First-principles data

a-SiO2 with a surface OH coverage of 4.1 per nm², reaction [C11H19O2]* + MoCl5 → Cl* + [C11H19O2]MoCl4* at a full inhibitor layer of 2,2,6,6-tetramethyl-3,5-heptanedione (enol) (bound by Hthd + OH* → C11H19O2* + H2O; 1.4 per nm²), less one molecule per cell,, cell footprint 1.45 nm², gas pressure set to 10 Pa by transition-state theory on r2SCAN+rVV10 (remark: not checked against measurements; from a constrained structure, not a true saddle; one patch of a glass that a learned potential made; the final products' energy is unknown; the slab has a lower form; with estimated vibrations) → log10 of the net rate per site in s⁻¹ at 250 °C, ignoring competing reactions -29.5, log10 of the net rate per site in s⁻¹ at 400 °C, ignoring competing reactions -23.1, log10 of the net rate per site in s⁻¹ at 550 °C, ignoring competing reactions -18.9
bare tungsten(110), reaction SiH2(NEt2)2 → SiH(NEt2)2* + H* (SiH2(NEt2)2 = bis(diethylamino)silane), cell footprint 1.13 nm², gas pressure set to 10 Pa by transition-state theory on rev-vdW-DF2//r2SCAN+rVV10 (remark: this method missed its lab check on sticking probabilities; assumes that the H is carried off; crowded by its periodic images) → log10 of the net rate per site in s⁻¹ at 150 °C, ignoring competing reactions 4.3, log10 of the net rate per site in s⁻¹ at 250 °C, ignoring competing reactions 4.2, log10 of the net rate per site in s⁻¹ at 350 °C, ignoring competing reactions 4.2, log10 of the net rate per site in s⁻¹ at 450 °C, ignoring competing reactions 4.2
a-TiO2 with a surface OH coverage of 4.1 per nm², reaction O-H* + Hf(NMe2)4 → O-Hf(NMe2)3* + HNMe2 (Hf(NMe2)4 = tetrakis(dimethylamido)hafnium), cell footprint 1.46 nm², gas pressure set to 10 Pa by transition-state theory on r2SCAN+rVV10 (remark: this method missed its lab check on sticking probabilities; one patch of a glass that a learned potential made) → log10 of the net rate per site in s⁻¹ at 150 °C, ignoring competing reactions 4.1, log10 of the net rate per site in s⁻¹ at 250 °C, ignoring competing reactions 4.1, log10 of the net rate per site in s⁻¹ at 350 °C, ignoring competing reactions 4.0, log10 of the net rate per site in s⁻¹ at 450 °C, ignoring competing reactions 4.0
amorphous Al2O3 with 7.2 OH per nm², carrying the product of MoCl5 → MoCl4* + Cl* (with one of the surface's O pulled off it and onto the Mo in the product's settled form, so that the unit has no bond to the surface), reaction MoOCl4* + H2 → MoHCl4(OH)*, cell footprint 1.11 nm², gas pressure set to 10 Pa by transition-state theory on rev-vdW-DF2//r2SCAN+rVV10 (remark: not checked against measurements; one patch of a glass that a learned potential made; the precursor's own reaction is doubtful; the product can fall back, so it assumes a further step that takes 1 s; the slab has a lower form; with estimated vibrations) → log10 of the net rate per site in s⁻¹ at 150 °C, ignoring competing reactions -23.0, log10 of the net rate per site in s⁻¹ at 250 °C, ignoring competing reactions -20.8, log10 of the net rate per site in s⁻¹ at 350 °C, ignoring competing reactions -19.3, log10 of the net rate per site in s⁻¹ at 450 °C, ignoring competing reactions -18.3
bare Cu(111), reaction TaCl5 → TaCl4* + Cl* at a full inhibitor layer of aniline (bound by aniline → C6H6N* + ½ H2; 5.4 per nm²), 1.48 nm² cell, gas at 10 Pa by transition-state theory on rev-vdW-DF2//r2SCAN+rVV10 (remark: not checked against measurements; a surface atom is drawn up, over an unknown barrier; from a constrained structure, not a true saddle; its electronic state is in doubt; the final products' energy is unknown; with estimated vibrations) → log10 of the net rate per site in s⁻¹ at 250 °C, ignoring competing reactions -21.5, log10 of the net rate per site in s⁻¹ at 400 °C, ignoring competing reactions -16.8, log10 of the net rate per site in s⁻¹ at 550 °C, ignoring competing reactions -13.7
amorphous Si3N4 surface with 4.3 NH2 nm⁻² and 4.3 NH nm⁻², reaction N-H* + SiMe2(NMe2)2 → N-SiMe2(NMe2)* + HNMe2 (SiMe2(NMe2)2 = bis(dimethylamino)dimethylsilane), cell footprint 1.16 nm², gas pressure set to 10 Pa by transition-state theory on r2SCAN+rVV10 (remark: this method missed its lab check on sticking probabilities; its edge-sharing tetrahedra may be unusually reactive; one patch of a glass that a learned potential made; the slab has a lower form) → log10 of the net rate per site in s⁻¹ at 150 °C, ignoring competing reactions -11.9, log10 of the net rate per site in s⁻¹ at 250 °C, ignoring competing reactions -10.2, log10 of the net rate per site in s⁻¹ at 350 °C, ignoring competing reactions -9.0, log10 of the net rate per site in s⁻¹ at 450 °C, ignoring competing reactions -8.1
a-HfO2 with a surface OH coverage of 6.7 per nm², reaction O-H* + HfCp2Cl2 → O-Hf(C5H5)Cl2* + CpH (HfCp2Cl2 = dichlorobis(cyclopentadienyl)hafnium) at a full inhibitor layer of acetylacetone (enol) (bound by Hacac + OH* → C5H7O2* + H2O; 3.3 per nm²), cell footprint 1.19 nm², gas pressure set to 10 Pa by transition-state theory on HSE06-D3(BJ)//r2SCAN+rVV10 (remark: not checked against measurements; from a constrained structure, not a true saddle; one patch of a glass that a learned potential made; the final products' energy is unknown; with estimated vibrations) → log10 of the net rate per site in s⁻¹ at 150 °C, ignoring competing reactions -41.6, log10 of the net rate per site in s⁻¹ at 250 °C, ignoring competing reactions -34.1, log10 of the net rate per site in s⁻¹ at 350 °C, ignoring competing reactions -28.9
a-WO3 with 4.1 OH/nm² (W native oxide model), reaction Ru(tmm)(CO)3 → Ru(tmm)(CO)2* + CO (Ru(tmm)(CO)3 = tricarbonyl(trimethylenemethane)ruthenium) at a full inhibitor layer of butylphosphonic acid (bound by BuPO3H2 + OH* → PC4H10O3* + H2O; 1.4 per nm²), less one molecule per cell,, cell footprint 1.46 nm², gas pressure set to 10 Pa by transition-state theory on optB88-vdW//r2SCAN+rVV10 (remark: not checked against measurements; an unconfirmed saddle; one patch of a glass that a learned potential made; with estimated vibrations) → log10 of the net rate per site in s⁻¹ at 150 °C, ignoring competing reactions -8.5, log10 of the net rate per site in s⁻¹ at 250 °C, ignoring competing reactions -7.0, log10 of the net rate per site in s⁻¹ at 350 °C, ignoring competing reactions -6.0
bare Ru(0001), reaction [C6H5N]H* + HfCp(NMe2)3 → [C6H5N]Hf(C5H5)(NMe2)2* + HNMe2 (HfCp(NMe2)3 = (cyclopentadienyl)tris(dimethylamido)hafnium) at a full inhibitor layer of aniline (bound by aniline → C6H6N* + ½ H2; 1.9 per nm²), 1.57 nm² cell, gas at 10 Pa by transition-state theory on optB88-vdW//r2SCAN+rVV10 (remark: not checked against measurements; with estimated vibrations) → log10 of the net rate per site in s⁻¹ at 150 °C, ignoring competing reactions -0.9, log10 of the net rate per site in s⁻¹ at 250 °C, ignoring competing reactions -2.1, log10 of the net rate per site in s⁻¹ at 350 °C, ignoring competing reactions -2.8
bare platinum(111), reaction Ru(tmm)(CO)3 → C7H5O3Ru* + H* (by C-H scission; Ru(tmm)(CO)3 = tricarbonyl(trimethylenemethane)ruthenium) at a full inhibitor layer of ethanol (bound by EtOH → C2H5O* + ½ H2; 4.2 per nm²), cell footprint 1.67 nm², gas pressure set to 10 Pa by transition-state theory on r2SCAN+rVV10 (remark: not checked against measurements; assumes that the H is carried off; the reference layer relaxed to a lower form; with estimated vibrations) → log10 of the net rate per site in s⁻¹ at 150 °C, ignoring competing reactions -17.0, log10 of the net rate per site in s⁻¹ at 250 °C, ignoring competing reactions -14.2, log10 of the net rate per site in s⁻¹ at 350 °C, ignoring competing reactions -12.2
bare molybdenum(110), reaction MoCl5 → MoCl4* + Cl* at a full inhibitor layer of pentanenitrile (bound by BuCN → C5H8N* + ½ H2; 2.6 per nm²), less one molecule per cell,, cell footprint 1.54 nm², gas pressure set to 10 Pa by transition-state theory on optB88-vdW//r2SCAN+rVV10 (remark: not checked against measurements; the product can fall back, so it assumes a further step that takes 1 s; with estimated vibrations) → log10 of the net rate per site in s⁻¹ at 250 °C, ignoring competing reactions 1.3, log10 of the net rate per site in s⁻¹ at 400 °C, ignoring competing reactions 1.0, log10 of the net rate per site in s⁻¹ at 550 °C, ignoring competing reactions 0.8
OH-covered Cu2O(100) (5.6 bridging OH per nm²), a model for native Cu oxide, reaction [C2H5O]* + Hf(NMe2)4 → NMe2* + [C2H5O]Hf(NMe2)3 (Hf(NMe2)4 = tetrakis(dimethylamido)hafnium) at a full inhibitor layer of ethanol (bound by EtOH + OH* → C2H5O* + H2O; 5.6 per nm²), less one molecule per cell,, cell footprint 1.43 nm², gas pressure set to 10 Pa by transition-state theory on r2SCAN+rVV10 (remark: not checked against measurements; from a constrained structure, not a true saddle; in the adsorbed product the ligand only bridges to the surface; other bonds change too; with estimated vibrations) → log10 of the net rate per site in s⁻¹ at 150 °C, ignoring competing reactions -25.8, log10 of the net rate per site in s⁻¹ at 250 °C, ignoring competing reactions -22.1, log10 of the net rate per site in s⁻¹ at 350 °C, ignoring competing reactions -19.6